| crystal | space group | case | theory | remark | result |
|---|---|---|---|---|---|
| InGaTe₃ | C2 | (100) surface plane, 12.8 Å thick layer | HSE06 | - | VBM depth below vacuum 5.11 eV |
| In4Bi | C2/m | (001) surface, 16.5 Å film | HSE06 | doubtful | density of electronic states g(E) within roughly 0.2 eV on either side of the Fermi level 0.405 states/eV per atom |
| Mg₂Ir₅ZnB₂ | P4/mbm | neutral boron antisite on the magnesium site (BMg), 40-atom supercell | HSE06 | - | density of electronic states g(E) within roughly 0.4 eV on either side of the Fermi level 0.219 states/eV per atom |
| Nb₆Si₃S₃Te₂Se | P31m | - | HSE06+D3(BJ) | - | density of electronic states g(E) within roughly 0.4 eV on either side of the Fermi level 0.276 states/eV per atom |